At the r2SCAN+rVV10 level, the neutral V_Zn defect in CdS3Zn2 (#9) (Zn-rich) shows a defect formation energy of 4.5 eV.
At the hybrid DFT (HSE06) level, F4NiSn (#2) shows a net moment of 0.0 μB/atom.